Computed values

With r²SCAN, we obtain for Ga2Au5YCa (space group P4/mmm) a unscreened plasma energy of free electrons of 5.44 eV, a least unscreened plasma energy over polarisations of 5.15 eV, a lowest plasmon of 11.72 eV, a plasmonic quality −ε1/ε2 at 633 nm of 0.42, a sunlight absorbed by an opaque piece of 32 % and a daylight through a 10 nm film of 25 %.
Calculations on Ga6Au3Y2 (space group P-62m) with r²SCAN yield an interband ε2 (3 eV) of 18 and an interband ε2 (5 eV) of 6.5.
With r²SCAN+U, we obtain for CrBiO4 (space group Fddd) a formation energy of -1.6 eV per atom.
With r²SCAN, we obtain for UCaO4 (space group R-3m) a bulk modulus of 154 GPa.